Computed values

Q: What does PBEsol give for C3H9Br2IO [C2/c]?
A: The B0 is 6 GPa.

Q: What does SCAN give for tetragonal Pd2NiGa [P4/mmm]?
A: The density of states within about 0.2 eV of the Fermi energy is 0.619 states/eV per atom, the average electron speed at the Fermi level is 3.228 10⁵ m/s, the electron spin polarization in an energy window around EF is -66.76 % and the highest spin moment of any atom is 0.671 μB.

Task: estimate the PBEsol result for Mn2PtNi6 [C2/m].
Answer: total magnetic moment per atom 1.04 μB/atom

Task: estimate the PET-OMat-S+D3(BJ) (machine-learned potential) result for orthorhombic ErSBr [Pmmn].
Answer: lowest zone-center optical phonon frequency (negative if imaginary) 44.50 1/cm

Q: What does r²SCAN give for cubic InSn2TaO6 [Fm-3m]?
A: The onset of the high-absorption region (α ≥ 10/μm) is 3.387 eV, the 589 nm reflectivity is 23.16 %, the n(589 nm) is 2.856, the n(193 nm) is 1.577 and the extinction coefficient k at 193 nm is 2.103.

Q: What does HSE06+D3 give for WS2 [P-6m2] (-0.75% biaxial strain in the (0001) plane)?
A: The lattice strain Δd/d0 of the (0001) planes is 0.215 %.

Q: What does SevenNet-0 (machine-learned potential) give for tetragonal Ti5ZnGe2 [I4/mmm]?
A: The elastic stiffness constant C44 is 45.59 GPa, the isotropic Poisson ratio (VRH) is 0.437, the longitudinal wave velocity of the polycrystalline aggregate is 4.989 km s⁻¹, the transverse wave speed cT in a polycrystalline solid is 1.664 km s⁻¹ and the ΘD (elastic) is 224.5 K.

Q: What does PBEsol+DMFT give for cubic Fe7InCN [F-43m]?
A: The largest persistent d-electron local moment in the paramagnet is 2.712 μB and the largest instantaneous d-electron local moment is 2.891 μB.

Q: What does WC give for Au2CuAs [P4/mmm] (remark: doubtful)?
A: The average electron speed at the Fermi level is 8.919 10⁵ m/s.

Task: estimate the PBEsol+SOC result for SrCrF6 [R-3m].
Answer: highest spin moment of any atom 1.902 μB and maximum magnitude of the site-projected orbital moment 0.145 μB

Task: estimate the HSE06 result for trigonal CsAlAsH [P3m1] (+2.4% biaxial (0001) strain at constant perpendicular cell length).
Answer: mean nearest-neighbour distance 2.177 Å, shortest As nearest-neighbour distance 2.553 Å and longest center-to-vertex distance in the As coordination polyhedron 2.553 Å

Task: estimate the MACE-MPA-0 (machine-learned potential) result for trigonal CuAg2In2 [P-3m1].
Answer: elastic stiffness constant C44 16.68 GPa, isotropic Poisson ratio (VRH) 0.408, longitudinal wave velocity of the polycrystalline aggregate 3.096 km s⁻¹, transverse wave speed cT in a polycrystalline solid 1.222 km s⁻¹ and ΘD (elastic) 150.4 K